| Formula | Symmetry | Case | Method | Remark | Result |
|---|---|---|---|---|---|
| Ge(100)-(2×1), OH + H on every dimer, non-alternating (all OH on the same side of the dimer row) | - | reaction O-H* + ZrCl4 → O-ZrCl3* + HCl (first ligand exchange), 1.28 nm² slab cell | r²SCAN+rVV10 | not checked against measurements | adsorption energy before reaction (negative if bound) -1.63 eV; reaction energy from separated reactants to separated products -0.69 eV; reaction energy to the adsorbed product state, referenced to the separated reactants, before desorption -0.85 eV; desorption energy of the gas-phase product 0.16 eV |
| InGaZnO4 with an amorphous structure | - | O atom (bonded to 2 In, 1 Ga and 1 Zn; 2.80 Å from the defect) at an O vacancy holding one H (charge +1; as H on metal; the missing O was bonded to 3 In and 1 Ga; nearest metals Ga at 1.9 Å, In at 2.2 Å, In at 2.4 Å, In at 2.6 Å and Ga at 3.6 Å) | HSE06 on r²SCAN geometries | such values missed their lab check; a learned potential made the glass | ¹⁷O quadrupolar coupling constant C_Q 4.72 MHz |
| wurtzite GaN | P63mc | interstitial W, net spin 1 μB at charge +5 and 0 μB at charge +4 | HSE | an unsure charge correction | transition level (5+/4+) above Ev 0.34 eV; transition level (5+/4+) below Ec 2.87 eV |
| splitting of surface-bound TiBr4 into adsorbed TiBr3 and one bromine adatom on the silicon-terminated (111) face of C54-structure TiSi2 precovered with 8.8 extra silicon atoms per square nanometer | - | simulation cell of 1.36 nm² in the surface plane | rev-vdW-DF2 | this method missed its lab check on clean surfaces' barriers | energy barrier for the surface reaction from the adsorbed initial state 0.30 eV; transition-state energy referenced to the vapor-phase reactant -0.38 eV; transition-state energy relative to that on the clean surface, both referenced to the gas phase 0.40 eV |
| Dy2O3 | Ia-3 | interstitial W atom | HSE | - | distance between W and its nearest neighbor O in the 0 charge state 2.27 Å |
| pair of neutral Mn and Lu atoms in vacuum | - | lowest electronic state obtained, classical binary collision, repulsive part of the potential only, lutetium on manganese at rest, incident energy in the lab frame | scalar-relativistic r²SCAN | not checked against measurements | stopping cross section due to elastic nuclear collisions at 418 eV 576 eV Å²; stopping cross section due to elastic nuclear collisions at 1255 eV 1140 eV Å²; stopping cross section due to elastic nuclear collisions at 4185 eV 2240 eV Å²; stopping cross section due to elastic nuclear collisions at 12554 eV 3710 eV Å² |
| clean RuAl(110) | - | C atom (bonded to 2 H and 2 C; one of 2 alike) of intact adsorbed tricarbonyl(1,3-cyclohexadiene)ruthenium, 1.00 nm⁻² coverage | PBEsol ΔSCF on r²SCAN+rVV10 geometries | not checked against measurements; a charge-transfer final state, so the main line may lie higher | core-level C 1s binding-energy shift (relative to C bonded to 2 H and 2 C in gaseous Ru(chd)(CO)3, after adding the adsorbate-free surface's work function) -1.17 eV |
| 7 atomic planes of N-terminated cubic (rock-salt) TaN(111) sandwiched between two bcc W(110) electrodes | - | layers named in order from the bottom, domain matching 6:5:6 in surface cells, strain within 1.3%, close-packed rows offset in azimuth by 19° then 19° relative to the preceding layer | PBEsol + Landauer transport | the same calculation in r2SCAN missed its lab check on sharp joins of pure metals; an idealized interface; a lower structure may exist | RA 3.52 fΩ m²; average reflection probability R 76.2 %; Landauer conductance per unit area 0.2165 ×10¹⁵ S/m² |
| diamond cubic Si | Fd-3m | Ta on Si's site, charge +1, Ta relaxed off the site, no free-carrier scattering | PBEsol (partly with r²SCAN force constants) + T-matrix and Boltzmann transport | the same calculation in r2SCAN missed its lab check on dopants that give free carriers; from a small supercell, whose images affect the defect strongly | number density of defects degrading the 300 K lattice thermal conductivity by 10% 1.3e+18 cm^-3; number density of defects degrading the 300 K lattice thermal conductivity by 50% 2.9e+19 cm^-3 |
| pair of neutral Se and Kr atoms in vacuum | - | lowest electronic state found, interaction energy divided by the bare nuclear Coulomb repulsion | scalar-relativistic r²SCAN | not checked against measurements | Coulomb screening function at an internuclear distance of 0.3 Å 0.134; Coulomb screening function at an internuclear distance of 0.35 Å 0.106; Coulomb screening function at an internuclear distance of 0.4 Å 0.0843; Coulomb screening function at an internuclear distance of 0.45 Å 0.0676; Coulomb screening function at an internuclear distance of 0.5 Å 0.0553; Coulomb screening function at an internuclear distance of 0.6 Å 0.0374 |
| *SiHCl3 → *SiHCl2 + *Cl over Rh(111) | - | - | rev-vdW-DF2 | it probably has a faster way to split | dTS(Si-Cl), breaking bond 2.09 Å; magnitude of the TS imaginary frequency with the slab atoms held fixed 139 cm^-1; transition-state net Bader charge of the adsorbate -0.02 e; zero-point energy contribution to the forward activation barrier -0.01 eV |
| TiAl(110) (γ phase, Al termination) with Ta on one top-plane Al site | - | indices in the basis of the four-atom cell's lattice vectors | rev-vdW-DF2 | this method missed its lab check on pure metals | substitution energy E_sub (Ta on the Al site, elemental solid reference states) 1.79 eV; solute segregation energy (zero at the corresponding site 5.5 Å deep, negative where this site is more stable) 0.75 eV |